DFT results

Task: estimate the r2SCAN+rVV10 result for RhBa8P3Cl4 (R-3m).
Answer: electron DOS mass mde 1.5 mₑ, effective conduction band density of states (300 K) 4.8e+19 cm⁻³, energy offset of the second conduction band from the first 0.00 eV, mh 3.6 mₑ, valence-band density-of-states effective mass 5.3 mₑ and effective valence band density of states (300 K) 3.1e+20 cm⁻³

Q: What does r²SCAN give for IrCo4Fe3 (P4/mmm)?
A: The free-carrier plasma energy without interband screening is 5.93 eV, the lowest plasmon energy is 15.63 eV, the plasmonic quality factor −ε1/ε2 at 633 nm is 0.14, the percentage of solar radiation absorbed by an opaque slab is 36 %, the luminous transmittance of a 10 nm thick film is 22 % and the hyperbolic bandwidth is 0.00 eV.

Q: What does r²SCAN give for Au4Pt2Ba9 (P-3c1)?
A: The total DOS at the Fermi energy calculated with SOC is 0.63 per eV per atom.

Q: What does r2SCAN+rVV10 give for PbBi4S7 (Cm)?
A: The number of electrons in occupied 6s states per Pb atom is 1.9, the centre of gravity of the occupied Pb 6s states with respect to the top of the valence band is -6.76 eV, the number of electrons in occupied 6p states per Pb atom is 1.5, the number of electrons in occupied 6s states per Bi atom is 2.0, the centre of gravity of the occupied Bi 6s states with respect to the top of the valence band is -10.01 eV and the number of electrons in occupied 6p states per Bi atom is 2.2.